DFT results

According to DFT (PBEsol), ordered Ge0.5SiSn0.5C(11-20) (P3m1, #156) (5.2 Å thick film) has an electronic density of states near the Fermi level (within about 0.2 eV) of 0.309 states/eV per atom.
According to DFT (PBEsol), a (10-10) film of ZnO (film thickness ~11 Å) has an IP of 5.9 eV.